Calculated properties

We ran PBEsol+SOC on GaCoMn₂ (space group F-43m, cubic) (+2.4% biaxial strain in the (001) plane) and found that its density of states within about 0.2 eV of the Fermi level is 1.069 states/eV per atom, its largest spin moment on one atom is 3.112 μB and its largest orbital moment on one atom, in size is 0.059 μB.
When In3AlP3Sb (space group Pmm2) is calculated with PET-OMat-S (machine-learned potential), the lowest optical phonon at the zone centre (negative if imaginary) is 59.56 cm⁻¹.
We ran r2SCAN on BeRbCl₃ (space group Cmc2₁, orthorhombic) (+2.4% uniaxial strain along [001]) and found that its energy relative to the unstrained cell is 1.628 meV/atom and its uniaxial stress, positive in tension is 0.789 GPa.
When SnCuScS₃ (space group P2₁/m, monoclinic) is calculated with SG4, the volume is 18.5 Å³ per atom.
When ordered KSe₀.₅S₀.₅ (space group P6₃mc, hexagonal) is calculated with r2SCAN+D3(BJ)-ATM, the volume is 31.2 Å³ per atom.
We ran r2SCAN on ordered Mg₀.₂₅Cd₀.₂₅Zn₀.₅Te₀.₇₅S₀.₂₅ (space group Cm, monoclinic) and found that its mean electron mass is 0.15 electron masses.
We ran r2SCAN on AlGa₂Tl₂As₅ (space group R3m, rhombohedral) (remark: without LO-TO splitting) and found that its top optical phonon is 356 cm⁻¹.
We ran r2SCAN-L on Al₅NbTaTi (space group P4/mmm, tetragonal) and found that its volume is 16.0 Å³ per atom.
We ran rVV10 on Mo₂SnS₅Se (space group Cm, monoclinic) (-2% biaxial strain in the (001) plane) (remark: doubtful) and found that its energy relative to the unstrained cell is 5.243 meV/atom.
We ran EAM (force field) on MgZrCo4 (space group F-43m) (remark: without LO-TO splitting) and found that its top optical phonon is 362 cm⁻¹.
We ran PET-OMAD-S (machine-learned potential) on AlAgY (space group P-6m2, hexagonal) and found that its elastic constant C44 is 37.51 GPa, its Poisson's ratio (Hill average) is 0.272, its longitudinal speed of sound in a polycrystal is 4.629 km/s, its transverse speed of sound in a polycrystal is 2.591 km/s and its elastic Debye temperature is 311.3 K.
When ordered Ba₁.₅Sr₀.₅Ag₂Se₃ (space group Cm, monoclinic) (-1% biaxial strain in the (100) plane) is calculated with r2SCAN, the volume is 27.6 Å³ per atom.
We ran r2SCAN+D3(BJ) on SnTiZnMgO₆ (space group R3, rhombohedral) and found that its mean electronic relative permittivity is 4.403, its long-wavelength refractive index (mean over directions) is 2.098 and its birefringence (extraordinary less ordinary index) is -0.185.
We ran HSE06 on GaPd₆Y (space group P4/mmm, tetragonal) (remark: doubtful: it includes the strain energy of another functional's geometry) and found that its energy of formation is -0.84 eV per atom.
When SnPd (space group P6₃/mmc, hexagonal) is calculated with rSCAN, the calculated band gap is 0.00 eV. Measurements on SnPd (B31, Pnma) find a band gap of 0 eV (a metal, no gap).
We ran r2SCAN+D3(BJ)-ATM on BaCaPt2O6 (space group Amm2) (remark: doubtful) and found that its mean electron mass is 1.16 electron masses.
We ran rev-vdW-DF2 on Li2YBiTe4 (space group P2/m) and found that its transverse speed of sound in a polycrystal is 1.896 km/s and its elastic Debye temperature is 203.1 K.
We ran r2SCAN on RbMgAgTe2 (space group I-4m2) and found that its calculated band gap is 2.04 eV.
We ran HSE06 on ordered Hg₀.₆Zn₀.₄S₀.₈Te₀.₂ (space group R3m, rhombohedral) and found that its calculated smallest direct gap is 0.511 eV.
When ordered In₀.₂Al₀.₈Sb (space group Imm2, orthorhombic) (+1.5% biaxial strain in the (001) plane) is calculated with HSE06, the calculated smallest direct gap is 1.579 eV.
We ran PET-OMat-S (machine-learned potential) on SnHfO₄ (space group P-42₁m, tetragonal) (2 + 2 superlattice) and found that its mean lattice thermal conductivity at 300 K is 16.93 W/(m K), its lattice thermal conductivity across the c axis at 300 K is 15.64 W/(m K), its lattice thermal conductivity along the c axis at 300 K is 19.51 W/(m K) and its mean lattice thermal conductivity at 300 K with a single isotope of each element is 17.18 W/(m K).
We ran r2SCAN on NaK₂I₂Br (space group Immm, orthorhombic) (remark: doubtful) and found that its hole mass (harmonic mean over directions) is 1.931 m_e.
We ran r2SCAN+SOC on Pd₂V₂Ta (space group Fmmm, orthorhombic) and found that its volume is 14.9 Å³ per atom.
When Zr3S4Te2 (space group P3m1) (-3% biaxial strain in the (0001) plane, other dimensions held) is calculated with rVV10, the density of states within about 0.2 eV of the Fermi level is 0.306 states/eV per atom, the energy relative to the unstrained cell is 18.65 meV/atom and the mean in-plane stress, positive in tension is -3.792 GPa.